{"formula": "6-layer stack of BN in Ab Bc Ab Ca Bc Ca stacking", "case": "site letters run upward through the stack, cations lowercase and anions uppercase", "xc": "r2SCAN+rVV10", "remark": "not checked against measurements", "layer 5 character of the conduction-band minimum (bottom layer = 1) [%]": 4, "layer 6 character of the conduction-band minimum (bottom layer = 1) [%]": 0.00}